Computed values

With HSE06, we obtain for CsAcPo$_{2}$ (R$\bar{3}$m, No. 166) a computed band gap of 2.21 eV.